First-principles data

HSE06 on r2SCAN+rVV10 geometries gives (Zn, Ta) co-doped layered hexagonal AlN with 8.33% Zn and 4.17% Ta on the cation sites, layers held flat (no applied stress, one SQS realization with cell contents Al₄₂Zn₄Ta₂N₄₈) (remark: this method missed its lab check) a calculated Eg (counting any defect levels) of 2.94 eV. B2GP-PLYP-D3(BJ)//ωB97X-D3(BJ) predicts that the gas-phase dissociative ionization e⁻ + SiClBrI → SiClI + Br⁺ + 2 e⁻ (remark: not checked against measurements) has a thermochemical reaction threshold ΔE(0 K) of 13.92 eV. PBEsol ΔSCF on r2SCAN+rVV10 geometries gives a surface Mo atom (bonded to 10 Mo, and to O of the adsorbate; 0.1 Å above the adsorbate-free surface's top heavy atom; one of 2 alike) beside intact adsorbed tricarbonyl(2,3-dimethylbutadiene)ruthenium on Mo(110) (clean surface) (surface concentration Γ = 0.89 nm⁻²) (remark: its lab check passed, but had no case like this; at best metastable, as a reacted form is lower) a Mo 3d5/2 core-electron binding energy (CEBE) from EF on a scale anchored to one measured line of 227.85 eV and a binding energy offset of the molybdenum 3d5/2 photoemission peak from the substrate's own peak of -0.05 eV. CCSD(T)//ωB97X-D3(BJ) predicts that the gas-phase dissociative ionization e⁻ + HNMe2 → NHMe + CH3⁺ + 2 e⁻ (parent molecule: dimethylamine) has a thermochemical reaction threshold ΔE(0 K) of 13.22 eV.